## HfSnTi2O8 (P2)
PBE results
remark: doubtful
harmonic average of the effective mass of holes over crystal directions: 2.699 m₀

## Nb2LiNaSe6 (R3)
PBE results
harmonic average of the effective mass of holes over crystal directions: 0.672 m₀

## Rb3Ge3Br2ClI6 (Cm), (001)-plane biaxial strain: -1.5%
PBE results
harmonic average of the effective mass of holes over crystal directions: 0.060 m₀

## Cd7MgS6Se2 (P3m1)
r2SCAN results
harmonic average of the effective mass of holes over crystal directions: 0.444 m₀

## rutile GeO2 (P42/mnm), +0.8% uniaxial strain along [100]
PBEsol results
harmonic average of the effective mass of holes over crystal directions: 1.323 m₀
strain energy: 0.264 meV per atom
longitudinal stress in uniaxial tension (+) or compression (−): 1.359 GPa

## defect chalcopyrite zinc thiogallate (I-4), under uniaxial strain of +1% in the [100] direction
GLLB-SC results
harmonic average of the effective mass of holes over crystal directions: 0.509 m₀

## GaInS2 (R3m)
PBE+D3(BJ) results
harmonic average of the effective mass of holes over crystal directions: 0.309 m₀
GH: 19.78 GPa
VRH Young's modulus: 49.12 GPa
elastic constant C11: 90.21 GPa
elastic constant C12: 25.97 GPa

## TiSnPb2O6 (Imm2)
PBEsol results
harmonic average of the effective mass of holes over crystal directions: 0.626 m₀

## Ga2Cs2SO3 (R-3m)
PW91 results
remark: doubtful
harmonic average of the effective mass of holes over crystal directions: 2.341 m₀

## Be3HgS2Se2 (Pmm2)
LDA results
remark: doubtful
harmonic average of the effective mass of holes over crystal directions: 0.610 m₀

## ZnMg3S3Se (Pmm2), (001)-plane biaxial strain: -3%
PW91 results
remark: doubtful
harmonic average of the effective mass of holes over crystal directions: 0.820 m₀

## ZnCdSi2O6 (R3), (0001)-plane biaxial strain: +1.5%
PBE+D3(BJ) results
remark: doubtful
harmonic average of the effective mass of holes over crystal directions: 2.216 m₀